According to r2SCAN+rVV10, CsTlTe2 [I-4m2, no. 119] has an energy of formation of -0.65 eV per atom.

In the lab, FeMoO4 (phase not stated) shows a formation enthalpy of -257 kcal/mol, or -1.86 eV/atom (298 K). At the PBE+U level, iron(II) molybdate [I4_1md, no. 109] shows an energy of formation of -1.80 eV per atom.

According to r2SCAN meta-GGA, RaOs2O6 [P6_3/mcm, no. 193] has an energy of formation of -1.64 eV per atom.

According to r2SCAN meta-GGA, MgB3C [P4/mbm] (no spin) has an energy of formation of 0.02 eV per atom.